Simulation summary

r2SCAN run on (110)-oriented cubic pyrochlore Y₂Ge₂O₇ surface (remark: may be polar) finished: specific surface energy = 1.7 J m-2
r2SCAN run on Ca₆FeN₅ in Pnma finished: formation energy per atom = -1.0 eV per atom
r2SCAN+rVV10 run on PtHfS₄ in P2/m finished: formation energy per atom = -1.0 eV per atom
r2SCAN run on Ni2FeS3 in P63/mcm finished: ρ = 5.12 g/cc, formation energy ΔEcp relative to the most competing phases = 51 meV per atom, cohesive energy = 4.26 eV per atom